| Compound | Symmetry | Theory | Remark | Result |
|---|---|---|---|---|
| IrPt3Sb8 | R-3 | r2SCAN | - | Re(ε) at 633 nm 20; imaginary part of the dielectric constant at a wavelength of 633 nm 26 |
| Al₄Ag₄Ba₃ | No. 63 | r2SCAN | - | volume per atom 26 Å³/atom |
| Nd3FeGaS7 | P63 | r2SCAN | 4f levels left out | E_above_hull 0.0 meV per atom; density 4.92 g cm⁻³; non-4f contribution to the total magnetic moment 0.00 μB per formula unit |
| Pd₂TiCa | No. 123 | r2SCAN | - | closest Ti–Pd contact distance 2.68 angstrom; closest Ca–Pd contact distance 3.15 angstrom |
| Ca3La2Si4 | P21/c | r2SCAN | - | K_0 54 GPa |
| CdLaRbTe₃ | No. 63 | r²SCAN+rVV10 | - | volume per atom 37 Å³/atom |
| Cu₄Se₃ | No. 227 | r2SCAN | - | ω_p 2.03 eV; v_F,rms 3.74 ×10⁵ m/s; ρ_0λ product 47.4 ×10⁻¹⁶ Ω m² |
| UCe₂Na₂S₆ | No. 12 | r²SCAN+rVV10 | - | closest U–S contact distance 2.68 angstrom; closest Ce–S contact distance 2.82 angstrom; closest Na–S contact distance 2.91 angstrom |
| HfPdAg | I4mm | r2SCAN | - | electric field gradient (EFG) V_zz at hafnium nuclei 4.75 ×10²¹ V/m²; η_Q(Hf) 0.00; magnitude of the Hf quadrupole coupling constant 387 MHz; position of the highest-frequency peak in the hafnium NQR spectrum 82.9 MHz; electric field gradient (EFG) V_zz at palladium nuclei -6.38 ×10²¹ V/m²; η_Q(Pd) 0.00 |
| Pt₂BaS₃ | No. 92 | r²SCAN shifted to the HSE06 gap | - | calculated blueshift of the absorption onset from the bandgap 0.34 eV; direct absorption onset at α = 10 μm⁻¹ 2.94 eV; optical absorption coefficient for vertical transitions at a wavelength of 589 nm 0.00 per μm; ideal solar conversion efficiency of a 0.5 micron thick PV cell without phonon-assisted absorption 12.1 % |
| Ag₃GeF₆ | No. 58 | r2SCAN | - | Ag 4d PDOS at E_F (states/eV/Ag atom) 0.063; Ge 4s PDOS at E_F (states/eV/Ge atom) 0.010; Ge 4p PDOS at E_F (states/eV/Ge atom) 0.011; F 2p PDOS at E_F (states/eV/F atom) 0.049 |
| Ti3NbIn2C2 | P3m1 | r2SCAN | - | electron occupation of the 5p subshell per indium atom 2.3; occupied In 5p band centre relative to E_F -2.91 eV; electron occupation of the 2p subshell per carbon atom 3.3; occupied C 2p band centre relative to E_F -3.71 eV |